Computed values

When AgCuZn$_2$ in I4/mmm is calculated with HSE06, the electronic DOS in a window of about ±0.2 eV centered on the Fermi energy is 0.215 states/eV per atom and the mean magnitude of the group velocity on the Fermi surface is 15.87 10⁵ m/s. When LaAgPdAu in Pmmm is calculated with PBEsol+SOC, the electronic DOS in a window of about ±0.2 eV centered on the Fermi energy is 0.463 states/eV per atom and the mean magnitude of the group velocity on the Fermi surface is 5.929 10⁵ m/s. We ran r²SCAN on HfTaAl in Ima2 (same cell size and shape as HfTaGa) and found that its electronic DOS in a window of about ±0.2 eV centered on the Fermi energy is 0.418 states/eV per atom, its directionally averaged bare plasma frequency is 3.022 eV and its direction-averaged resistivity scaling figure of merit (ρ$_{0λ}$) is 23.03 10⁻¹⁶ Ω m². We ran PBEsol on In$_2$Ag$_2$SnSb in P4mm and found that its electronic DOS in a window of about ±0.2 eV centered on the Fermi energy is 0.358 states/eV per atom, its C11 is 69.65 GPa, its C12 is 43.79 GPa, its C13 is 54.96 GPa, its C33 is 58.35 GPa and its C44 is -2.01 GPa. When MoB in I41/amd (+0.8% biaxial strain in the (100) plane) is calculated with OFR2, the electronic DOS in a window of about ±0.2 eV centered on the Fermi energy is 0.341 states/eV per atom, the strain-induced change in total energy is 2.435 meV/atom and the avg. in-plane stress (+ = tension) is 4.924 GPa. We ran HSE06 on HfTi2Cr in Immm and found that its electronic DOS in a window of about ±0.2 eV centered on the Fermi energy is 0.703 states/eV per atom and its mean magnitude of the group velocity on the Fermi surface is 3.676 10⁵ m/s. We ran HSE06 on HfTi$_2$ZrN$_4$ in P3m1 and found that its electronic DOS in a window of about ±0.2 eV centered on the Fermi energy is 0.269 states/eV per atom. We ran WC on Si$_5$CGe$_4$ in R3m (-3% strain applied along the [0001] axis) and found that its electronic DOS in a window of about ±0.2 eV centered on the Fermi energy is 0.073 states/eV per atom. When Cr$_4$N in Cmmm (at 5 gigapascals) is calculated with PBEsol, the electronic DOS in a window of about ±0.2 eV centered on the Fermi energy is 1.033 states/eV per atom. When MgNi$_3$B in Pm$\bar{3}$m is calculated with HSE06, the electronic DOS in a window of about ±0.2 eV centered on the Fermi energy is 0.578 states/eV per atom. We ran PBEsol on Ti$_2$ZnGe$_3$ in Amm2 (+2% equibiaxial strain in (100), other strain components zero) and found that its electronic DOS in a window of about ±0.2 eV centered on the Fermi energy is 0.518 states/eV per atom, its strain-induced change in total energy is 9.716 meV/atom and its avg. in-plane stress (+ = tension) is 4.805 GPa. When FePt$_2$Ni in P4/mmm ((001) plane strained biaxially by +1%) is calculated with LDA, the electronic DOS in a window of about ±0.2 eV centered on the Fermi energy is 1.062 states/eV per atom, the mean magnitude of the group velocity on the Fermi surface is 2.857 10⁵ m/s, the spin polarization near the Fermi level is -53.83 %, the largest on-site spin moment is 2.958 Bohr magnetons, the strain-induced change in total energy is 2.513 meV/atom and the avg. in-plane stress (+ = tension) is 3.192 GPa. We ran PBEsol on RhSb in P6$_3$/mmc and found that its electronic DOS in a window of about ±0.2 eV centered on the Fermi energy is 0.481 states/eV per atom and its mean magnitude of the group velocity on the Fermi surface is 7.233 10⁵ m/s. We ran PBEsol on MgLaCd$_2$ in Fm$\bar{3}$m and found that its electronic DOS in a window of about ±0.2 eV centered on the Fermi energy is 0.434 states/eV per atom, its mean magnitude of the group velocity on the Fermi surface is 6.819 10⁵ m/s, its directionally averaged bare plasma frequency is 4.759 eV and its direction-averaged resistivity scaling figure of merit (ρ$_{0λ}$) is 15.51 10⁻¹⁶ Ω m². When PbSi$_4$GeC$_4$ in Cm is calculated with r2SCAN+SOC, the electronic DOS in a window of about ±0.2 eV centered on the Fermi energy is 0.123 states/eV per atom. When HfSeTe in P$\bar{3}$m1 is calculated with optB88-vdW, the electronic DOS in a window of about ±0.2 eV centered on the Fermi energy is 0.241 states/eV per atom.